According to r2SCAN meta-GGA, Mo<sub>4</sub>GaAlC<sub>2</sub> (space group No. 187) has an elastic constant (C11) of 326 GPa, an elastic constant (C12) of 96.5 GPa, an elastic constant (C13) of 164 GPa, an elastic constant (C33) of 341 GPa and an elastic constant (C44) of 143 GPa.

According to r2SCAN meta-GGA, MnCu<sub>5</sub>Sn<sub>2</sub> (space group No. 123) has a mean Bader basin volume (Mn) of 12.3 Å³, a mean Bader basin volume (Cu) of 13.2 Å³ and a mean Bader basin volume (Sn) of 18.7 Å³.